tetragonal MnNi2SnN (space group P4/mmm) | GGA-PBEsol (remark: doubtful: the cell and its end members may not have kept one structure) | enthalpy of mixing ΔH_mix from the Pm-3m end members Mn3SnN and Ni3SnN: -34.20 meV/atom